Task: estimate the optB86b-vdW result for L1₂-ordered AgPt3 (under uniaxial strain of +2% in the [110] direction, other dimensions fixed).
Answer: DOS within ~0.2 eV of EF 0.968 states/eV per atom, mean magnitude of the group velocity on the Fermi surface 4.028 10⁵ m/s, strain-induced change in total energy 5.630 meV atom⁻¹ and uniaxial stress σ (positive in tension) 5.631 GPa

Q: What does TPSS give for intermetallic W3Mo in Ama2 (remark: doubtful)?
A: The DOS within ~0.2 eV of EF is 0.359 states/eV per atom.

Q: What does r²SCAN give for strontium europium platinum germanide (SrEuPt2Ge6) in Amm2?
A: The DOS within ~0.2 eV of EF is 0.406 states/eV per atom, the spin polarization P close to the Fermi level is 22.43 %, the isotropic shear modulus μ (Hill approximation) is 38.50 GPa, the Young's modulus E in the Hill approximation is 101.3 GPa, the max. atomic spin moment ms is 6.850 μB and the ν (Hill average) is 0.316.

Task: estimate the GGA-PBEsol result for intermetallic Ru2Pt in P-62m.
Answer: DOS within ~0.2 eV of EF 1.183 states/eV per atom, directionally averaged bare plasma frequency 5.676 eV, c-axis unscreened plasma energy 6.049 eV, direction-averaged resistivity scaling figure of merit (ρ0λ) 6.114 10⁻¹⁶ Ω m², bulk resistivity × MFP, basal plane 7.277 10⁻¹⁶ Ω m² and out-of-plane (c-axis) ρλ product 4.633 10⁻¹⁶ Ω m²

Task: estimate the WC result for Si2GeSn in P3m1 ((10-10) plane strained biaxially by -3%).
Answer: DOS within ~0.2 eV of EF 0.164 states/eV per atom and mean magnitude of the group velocity on the Fermi surface 4.523 10⁵ m/s

Q: What does HSE give for intermetallic HfRhNiCu in Pmmm?
A: The DOS within ~0.2 eV of EF is 0.230 states/eV per atom and the mean magnitude of the group velocity on the Fermi surface is 3.457 10⁵ m/s.

Q: What does HISS give for WRu in Pmma?
A: The DOS within ~0.2 eV of EF is 0.771 states/eV per atom and the mean magnitude of the group velocity on the Fermi surface is 4.506 10⁵ m/s.

Task: estimate the HSE12s+SOC result for hafnium indium nitride (Hf2InN) in R3m.
Answer: DOS within ~0.2 eV of EF 0.321 states/eV per atom and mean magnitude of the group velocity on the Fermi surface 5.297 10⁵ m/s

Task: estimate the r²SCAN result for Sn3Ge2C in I-4m2 (uniaxial [001] strain of -2%).
Answer: DOS within ~0.2 eV of EF 0.094 states/eV per atom, strain-induced change in total energy 2.347 meV atom⁻¹ and uniaxial stress σ (positive in tension) -1.565 GPa

Q: What does HISS give for intermetallic HfAl2Mn3 in P4/mmm?
A: The DOS within ~0.2 eV of EF is 0.340 states/eV per atom, the spin polarization P close to the Fermi level is -34.04 % and the max. atomic spin moment ms is 4.281 μB.

Q: What does HSEsol give for intermetallic Fe7Pd in Im-3m?
A: The DOS within ~0.2 eV of EF is 0.466 states/eV per atom, the spin polarization P close to the Fermi level is -57.33 % and the max. atomic spin moment ms is 3.137 μB.

Q: What does optB88-vdW give for intermetallic HfIr5Al4 in P4/mmm?
A: The DOS within ~0.2 eV of EF is 0.227 states/eV per atom.